crystal  system  functional  remark  result
β-Si3N4(0001) surface with 6.0 NH2 and 6.0 NH groups per nm²  etch step (*N)2(*NH)Si(NH2) + H2O(g) → (*N)(*NH)Si(NH2)(OH) + *NH (H2O breaking the Si-N back bond (to *N)), 1.50 nm² cell  ωB97M-V//r2SCAN+rVV10 with a CCSD(T) cluster correction  r2SCAN+rVV10 missed its lab check on barriers; the saddle may be that of another motion  activation barrier relative to the adsorbed state 2.39 eV; ETS − E_separated reactants 1.96 eV; barrier height for the reverse reaction 0.95 eV
hydroxylated α-cristobalite SiO2(101) (4.9 OH/nm², single silanols)  etch step (*CH2)SiF2(CH3) + HF(g) + NH3(g) → *CH3 + NH3(g) + SiF3(CH3)(g) (HF breaking the last Si-C back bond, with NH3 as the proton's relay), 1.63 nm² cell  HSE06-D3(BJ)//r2SCAN+rVV10 with a ωB97M-V cluster correction  r2SCAN+rVV10 missed its lab check on barriers; a higher saddle may lie on the way; a lower adsorbed state, with the proton already passed, may exist; the saddle covers only a later part of the step  activation barrier relative to the adsorbed reactants 1.52 eV
amorphous Al2O3 film surface with an areal OH density of 7.2/nm²  reaction InMe3 → InMe2* + Me* (InMe3 = trimethylindium), 1.11 nm² cell  HSE06-D3(BJ)//r2SCAN+rVV10  r2SCAN+rVV10 missed its lab check on barriers; includes a surface proton's move; one patch of a glass that a learned potential made; the slab has a lower form  activation energy from the adsorbed state 0.44 eV
Si(100)(2×1)-H, one H atop each dimer atom  etch step (*Si)2(*SiH)SiCl + Cl2(g) → (*Si)2SiCl2 + *SiHCl (Cl2 breaking the Si-Si dimer bond), 1.18 nm² cell  rev-vdW-DF2//r2SCAN+rVV10  r2SCAN+rVV10 missed its lab check on barriers; a lower path may exist  activation barrier relative to the adsorbed state 0.31 eV; ETS − E_separated reactants 0.03 eV; barrier height for the reverse reaction 3.16 eV; overall barrier (largest rise from any state to a later one) 0.31 eV
clean Si0.5Ge0.5(001)-(2×1) strained to Si (−2.0%)  reaction SiH2Cl2(g) → SiHCl2* + H* (dissociative adsorption) at the two atoms of one dimer (bare Ge and bare Ge), 2.36 nm² cell  r2SCAN+rVV10  this method missed its lab check on barriers; one random arrangement of the alloy  activation barrier relative to the adsorbed state 0.55 eV; ETS − E(separated reactants) 0.14 eV; reverse activation barrier Ea(rev) 1.80 eV; overall energy barrier (largest rise from any state to a later one) 0.55 eV
hydrogen-terminated 4H-SiC(0001) surface with one H bonded to each topmost Si  reaction Si-H* + MoO2Cl2 → Si-Cl* + MoHO2Cl, 0.98 nm² cell  optB88-vdW//r2SCAN+rVV10  r2SCAN+rVV10 missed its lab check on barriers; on the hexagonally stacked one of this polytype's two terraces  activation energy from the adsorbed state 1.62 eV; energy of the transition state with respect to the separated reactants 1.23 eV
amorphous Ta2O5 film surface with an areal OH density of 4.7/nm²  reaction O-H* + Ru(dmbd)(CO)3 → O-Ru(CO)3(dmbd·H)* (Ru(dmbd)(CO)3 = tricarbonyl(2,3-dimethylbutadiene)ruthenium), 1.27 nm² cell  rev-vdW-DF2//r2SCAN+rVV10  r2SCAN+rVV10 missed its lab check on barriers; a lower path may exist; one patch of a glass that a learned potential made; the slab has a lower form  activation energy from the adsorbed state 0.90 eV; energy of the transition state with respect to the separated reactants -0.06 eV
bare AlN(11-20)  reaction Ga (adatom) + Al (top layer) → Ga (top layer) + Al (adatom) (an adatom's exchange into the top layer), 1.07 nm² cell  rev-vdW-DF2//r2SCAN+rVV10  not checked against measurements  forward reaction barrier, Ea,fwd 2.70 eV; reverse activation barrier Ea(rev) 0.89 eV
clean (10-10) surface of AlN  etch step *AlCl2 + Cl2(g) → *AlCl2-Cl + Cl (on 1 Al and 1 N) (Cl2 splitting its Cl-Cl bond; once the site has reacted with 2 Cl2), 0.93 nm² cell  HSE06-D3(BJ)//r2SCAN+rVV10  not checked against measurements; a barrierless path may exist; a higher saddle may lie on the way; a lower path may exist; the saddle covers only a later part of the step  barrier height measured from the initial state of the reaction path 0.15 eV; ETS − E_separated reactants -3.23 eV
Rh(111) with 9.1×10¹⁴ F/cm² on its terrace  etch step *RhF3 + *F → RhF4(g) (the Rh is an adatom, and takes F from the terrace), 0.99 nm² cell  RPBE//r2SCAN+rVV10  not checked against measurements; its electronic state is in doubt; r2SCAN+rVV10's magnetism here may be an artefact  ΔE‡ 0.14 eV; reverse activation energy from the adsorbed products 0.63 eV
amorphous HfO2 film surface with an areal OH density of 6.7/nm²  reaction O-H* + Hf(MeCp)2Me2 → O-Hf(MeCp)2Me* + CH4 (Hf(MeCp)2Me2 = dimethylbis(methylcyclopentadienyl)hafnium) at a full inhibitor layer of aniline (bound by aniline + OH* → C6H6N* + H2O; 4.2 per nm²), 1.19 nm² cell  rev-vdW-DF2//r2SCAN+rVV10  not checked against measurements; crowded by its periodic images; from a constrained structure, not a true saddle; one patch of a glass that a learned potential made  activation energy from the adsorbed state 5.21 eV
bare Ru(0001)  reaction F* + SiF3* → SiF4 (ligand's removal by a reducing agent's fragment; following SiF4 → SiF3* + F*; the grafted Si is bonded to three Ru of the surface), 1.01 nm² cell  rev-vdW-DF2//r2SCAN+rVV10  not checked against measurements  forward reaction barrier, Ea,fwd 0.28 eV; reverse activation energy from the adsorbed products 0.09 eV
amorphous TiO2 film surface with an areal OH density of 4.1/nm²  reaction Ru(chd)(CO)3 → Ru(chd)(CO)2* + CO (Ru(chd)(CO)3 = tricarbonyl(1,3-cyclohexadiene)ruthenium), 1.46 nm² cell  rev-vdW-DF2//r2SCAN+rVV10  r2SCAN+rVV10 missed its lab check on barriers; a lower path may exist; one patch of a glass that a learned potential made  activation energy from the adsorbed state 1.72 eV; energy of the transition state with respect to the separated reactants 0.91 eV
hydroxylated m-ZrO2(-111) with 4.5 bridging OH/nm²  reaction HfCp2Cl2 → Hf(C5H5)2Cl* + Cl* (HfCp2Cl2 = dichlorobis(cyclopentadienyl)hafnium), 1.33 nm² cell  rev-vdW-DF2//r2SCAN+rVV10  r2SCAN+rVV10 missed its lab check on barriers; includes a rearrangement of the surface  activation energy from the adsorbed state 0.18 eV
amorphous MoO3 with 4.1 OH per nm² (a model of molybdenum's native oxide)  reaction Ru(C6H6)(chd) → Ru(C6H6)* + chd (Ru(C6H6)(chd) = (benzene)(1,3-cyclohexadiene)ruthenium), 1.46 nm² cell  rev-vdW-DF2//r2SCAN+rVV10  r2SCAN+rVV10 missed its lab check on barriers; a lower path may exist; from a constrained structure, not a true saddle; one patch of a glass that a learned potential made  activation energy from the adsorbed state 1.72 eV; energy of the transition state with respect to the separated reactants 0.26 eV
amorphous Si2N2O with 1.7 NH2, 3.4 OH and 3.4 NH per nm²  reaction N-H* + HfCp(NMe2)3 → N-Hf(C5H5)(NMe2)2* + HNMe2 (HfCp(NMe2)3 = (cyclopentadienyl)tris(dimethylamido)hafnium), 1.18 nm² cell  rev-vdW-DF2//r2SCAN+rVV10  r2SCAN+rVV10 missed its lab check on barriers; a lower path may exist; its edge-sharing tetrahedra may be unusually reactive; one patch of a glass that a learned potential made; the slab has a lower form  activation energy from the adsorbed state 0.65 eV; energy of the transition state with respect to the separated reactants -0.22 eV
clean GaAs(001)-β2(2×4)  reaction 2 P (top layer) → P2(g) + a dimer vacancy (desorption of a group V dimer) at the two atoms of one dimer (bare P and bare P), the dimer is a top one, 2.55 nm² cell  RPBE//r2SCAN+rVV10  not checked against measurements; a lower path may exist; no saddle was found  forward reaction barrier, Ea,fwd 2.18 eV
bare Ti(0001)  reaction MoO2Cl2 → MoO2Cl* + Cl* (dissociative adsorption), 1.19 nm² cell  RPBE//r2SCAN+rVV10  r2SCAN+rVV10 missed its lab check on barriers; a higher saddle may lie on the way; a lower path may exist; its electronic state is in doubt; other bonds change too; r2SCAN+rVV10's magnetism here may be an artefact; the saddle covers only a later part of the step  forward barrier from the beginning of the reaction path 0.03 eV; ETS − E(separated reactants) -6.83 eV; reverse activation barrier Ea(rev) 0.27 eV
InGaZnO4 in the amorphous state  reaction In-O + H2O → In-OH + H-O of one molecule with one In-O bond, at one 2.19 Å bond picked as typical, with the attacked In bonded to 6 O, and the leaving O to 4 In at angles of 108°, 112° and 139° to the bond  r2SCAN+rVV10  barely checked against measurements; a learned potential made the glass; other bonds change too; probably about 0.2 eV too low, to judge by coupled cluster on molecules; the search is unsure in glasses with a metal; includes the molecule's move from another atom, where it may react more easily; the attacked bond doesn't fully break  E_act with respect to the molecule's most favorable state next to the bond 0.97 eV
otherwise clean GaN(10-10) at ε∥ = +3.0%  reaction CH3* + H* → CH4(g) (recombinative desorption) at two bonded surface atoms (Ga-CH3 and N-H), 1.40 nm² cell  HSE06-D3(BJ)//r2SCAN+rVV10  r2SCAN+rVV10 missed its lab check on barriers  forward reaction barrier, Ea,fwd 2.40 eV; reverse activation energy from the adsorbed products 0.99 eV
bare TiN(100) slab  reaction MoO2Cl2 → MoO2Cl2* (between the inhibitors) at a full inhibitor layer of aniline (bound by aniline → C6H6N* + ½ H2; 4.5 per nm²), 1.78 nm² cell  optB88-vdW//r2SCAN+rVV10  not checked against measurements; its electronic state is in doubt; the top may be a constrained point on the way into the layer  activation energy from the adsorbed state 1.15 eV
ZrSiO4 in the amorphous state  reaction Zr-O + H2O → Zr-OH + H-O of one molecule with one Zr-O bond, at one 2.23 Å bond picked as typical, with the attacked Zr bonded to 7 O, and the leaving O to 4 Zr at angles of 97°, 109° and 140° to the bond  r2SCAN on r2SCAN+rVV10 geometries  barely checked against measurements; a learned potential made the glass; other bonds change too; probably about 0.2 eV too low, to judge by coupled cluster on molecules; the search is unsure in glasses with a metal; includes the molecule's move from another atom, where it may react more easily; the attacked bond doesn't fully break  E_act with respect to the molecule's most favorable state next to the bond 1.77 eV
bare W(110)  reaction CF3C2H4SH → C3H4F3S* + H* (by C-H scission), 1.13 nm² cell  rev-vdW-DF2//r2SCAN+rVV10  r2SCAN+rVV10 missed its lab check on barriers  activation energy from the adsorbed state 0.67 eV; energy of the transition state with respect to the separated reactants -1.04 eV